{"compound": "Y5S6", "space_group": "C2/m", "system": "(010) surface, 11.5 Å film", "method": "DFT-r2SCAN", "surface energy γ [J/m^2]": 1.50}